Simulation summary

* P63/mmc Ta2AlC(0001) on I-42m Ag2ZnSnS4(103): r²SCAN+rVV10 (remark: this method failed a lab check: work of separation) work of separation 3.40 J/m²
* I-42d ZnGeAs2(101) on I-42d CuAlSe2(101), fit 2: r²SCAN+rVV10 with dielectric-dependent hybrid r²SCAN band edges (remark: this method missed its lab check) valence offset (film less substrate) 0.60 eV, conduction offset (film less substrate) -0.98 eV
* film of Tl(0001) on LaGaO<sub>3</sub>(100): r²SCAN+rVV10 (remark: this method failed a lab check: a work of adhesion's change between two substrates) work of separation 0.56 J/m², work of adhesion (at most twice the metal's surface energy) 0.56 J/m², contact angle 79 degrees
* hexagonal C(0001) on a cubic LaAlO<sub>3</sub>(110) substrate: r²SCAN+rVV10 shortest distance across 2.89 Å, interface dipole -0.24 eV
* PtSb(10-10) on a Sb<sub>2</sub>TeSe<sub>2</sub>(0001) substrate: r²SCAN+rVV10 (remark: this method failed a lab check: work of separation) work of separation 0.35 J/m²
* Er<sub>2</sub>O<sub>2</sub>Se(0001) on a BeO(11-20) substrate: r²SCAN+rVV10 work of separation 1.60 J/m², shortest distance across 1.57 Å, interface dipole -0.87 eV
* Fm-3m Ca(100) on P4/nmm LaCuOS(102): r²SCAN+rVV10 (remark: this method failed a lab check: work of separation) work of separation 1.23 J/m²
* P63/mmc Zr(10-10) on Pnna GeAsSe(001): r²SCAN+rVV10 shortest distance across 2.61 Å, interface dipole -0.97 eV
* CaTiO<sub>3</sub>(001) with an IrO<sub>2</sub>(100) overlayer: r²SCAN+rVV10 with HSE06 band edges (remark: this method failed a lab check: a barrier's change between two metals on one substrate) electron barrier 1.11 eV, hole barrier 2.82 eV
* Sc<sub>3</sub>InN(110) on a CuGaSe<sub>2</sub>(110) substrate: r²SCAN+rVV10 (remark: this method failed a lab check: work of separation) work of separation 1.96 J/m²
* NiGe/O-terminated diamond(001) stack: r²SCAN with HSE06 band edges (remark: this method failed its lab check) electron barrier 3.29 eV, hole barrier 2.01 eV
* ZrC(100) on a PtSi(011) substrate: r²SCAN+rVV10 work of separation 2.63 J/m², shortest distance across 1.85 Å, contact potential -0.82 eV
* Ni gate on amorphous HfSiO<sub>4</sub>: r2SCAN meta-GGA (remark: a learned potential made the glass) work function of the parted electrode 4.388 eV, unrelaxed work of separation 1.091 J/m²
* film of Ir(111) on ZrSi(111): r²SCAN+rVV10 spacing 1.35 Å
* Sb/AlN(10-10) stack: r²SCAN with HSE06 band edges (remark: this method failed its lab check) electron barrier 2.41 eV, hole barrier 3.20 eV
* Fm-3m GeTe(100) on Pnma MoO3(100): r²SCAN+rVV10 with HSE06 band edges valence offset (film less substrate) 3.20 eV, conduction offset (film less substrate) 0.27 eV